HSE06 hybrid DFT run on Zr8La (001) (I4/mmm, tetragonal), 9.0 Å thick film finished: computed bandgap energy = 0.00 eV
r2SCANh run on TlKMg2Cs2Te4 (Cm, monoclinic) finished: computed bandgap energy = 2.50 eV